First-principles data

Formula & Space group & System & measured & Method & Remark & Result \\
\hline
tetragonal TiSiSb(100) surface & P4/nmm, #129 & d_slab = 9.0 Å & - & PET-OMAD-S (machine-learned potential) & - & surface energy 1.53 J/m2 \\
LiTi3O6 & R3 & neutral Ti vacancy (site 1 of 3), 40-atom cell & - & hybrid DFT (HSE06) & - & net spin moment of the cell 0.000 μB; largest spin moment on one atom 0.000 μB \\
orthorhombic Ba4AsBr5 & Immm, #71 & - & - & MACE-MPA-0+D3(BJ) (machine-learned potential) & - & shear modulus (Hill average) 11.33 GPa; Young's modulus (Hill average) 29.19 GPa; Poisson's ratio (Hill average) 0.288; longitudinal speed of sound in a polycrystal 2.970 km/s; transverse speed of sound in a polycrystal 1.621 km/s; elastic Debye temperature 158.1 K \\
orthorhombic ZnAu4Ge(010) surface & Fddd, #70 & d_slab = 8.9 Å & - & hybrid DFT (HSE06) & doubtful: it includes the strain energy of another functional's geometry & surface energy 0.79 J/m2 \\
monoclinic GaAl3Pd2La2Ge2 & C2, #5 & - & - & mBEEF & - & density of states within about 0.4 eV of the Fermi level 0.252 states/eV per atom \\
Zn2ZrSc & - & (010) thin film, roughly 14 Å in thickness, a {110} face of the cubic parent, outermost scandium substituted with lithium & - & DFT (PBEsol) & - & density of states within about 0.2 eV of the Fermi level 0.818 states/eV per atom \\
CaFeIrP2 & I-4m2 & neutral P-on-Fe antisite, 25-atom cell & - & HISS & - & density of states within about 0.4 eV of the Fermi level 0.174 states/eV per atom \\
monoclinic BeMgSi2As2P2 & C2, #5 & - & - & DFT (PBEsol) & - & mean electron effective mass 0.42 m_e \\
tetragonal Zr5C2N3(110) surface & I4/mmm, #139 & d_slab = 9.2 Å & - & DFT (LDA) & - & work function 3.17 eV \\
Ag5In & R32 & - & - & SevenNet-l3i5 (machine-learned potential) & - & volume 18.7 Å³/atom \\
tetragonal Nb3Si2 & P4/mbm, #127 & - & - & mBEEF & - & density of states within about 0.2 eV of the Fermi level 0.592 states/eV per atom \\
rhombohedral InZnF6(11-20) surface & R-3, #148 & d_slab = 5.3 Å & - & hybrid DFT (HSE06) & doubtful: it includes the strain energy of another functional's geometry & surface energy 0.40 J/m2 \\
CsLiMgS2 & I-4m2 & neutral Cs interstitial, 25-atom cell & - & DFT (r2SCAN) & - & largest shift of a host atom 1.172 Å \\
brookite titania(010) surface & Pbca, #61 & d_slab = 13.8 Å & TiO2 (anatase, I41/amd): ionisation energy 7.3 eV (valence band maximum relative to vacuum) & BLYP & - & ionization energy 7.45 eV \\
Mg2PdBi & P4/mmm & (110) surface, 7.0 Å film & - & PET-OMat-S (machine-learned potential) & - & surface energy 0.55 J/m2 \\
tetragonal PtTa4 & I4/m, #87 & - & - & PET-OMAD-S (machine-learned potential) & - & elastic constant C44 82.68 GPa; Poisson's ratio (Hill average) 0.359; longitudinal speed of sound in a polycrystal 4.061 km/s; transverse speed of sound in a polycrystal 1.905 km/s; elastic Debye temperature 248.0 K \\
rhombohedral PtTe & R-3m, #166 & Mg(Pt) defect, x_Mg = 7.14% & - & rVV10 & - & density of states within about 0.4 eV of the Fermi level 0.539 states/eV per atom \\
palladosilicide (palladium silicide) & - & Al(Pd) defect (11-fold site), x_Al = 8.33% & - & AM05 & - & density of states within about 0.4 eV of the Fermi level 0.240 states/eV per atom \\
tetragonal NaPoSe2(101) surface & I41/amd, #141 & d_slab = 16.0 Å & - & DFT (LDA) & doubtful: it includes the strain energy of another functional's geometry & surface energy 0.39 J/m2 \\
monoclinic CoZr2Ge2(010) surface & C2/m, #12 & d_slab = 3.9 Å & - & hybrid DFT (HSE06) & - & work function 4.30 eV \\
monoclinic Sc4TeSe5 & C2, #5 & - & - & DFT (PBEsol) & - & energy of mixing from Sc2Te3 and Sc2Se3 in the R-3c structure 13.71 meV/atom; hole mass (harmonic mean over directions) 0.313 m_e \\
tetragonal Ni2MoTi3 & P4/mmm, #123 & - & - & EAM (force field) & doubtful: it relaxed to a cell whose proportions differ from the given one's by over 8% & lowest optical phonon at the zone centre (negative if imaginary) 116.5 cm⁻¹ \\
hexagonal InAg & P6/mmm, #191 & - & - & DFT (r2SCAN) & - & lattice constant a 5.739 Å; lattice constant c 4.797 Å; density 8.106 g/cm³; mean distance to the nearest neighbour 2.885 Å; shortest distance between two atoms 2.870 Å \\
TiAu4Zn3 & P4/mmm & Cd substituting for Au, 1 in 16 & - & HISS & doubtful: it relaxed to a cell whose proportions differ from the given one's by over 8% & density of states within about 0.4 eV of the Fermi level 0.341 states/eV per atom \\